1. atomic H adsorbed on Ru(0001) precovered with 5.0 H per nm², 1.59 nm² cell: rev-vdW-DF2 shortest H–Ru bond length between adsorbate and surface 1.88 angstrom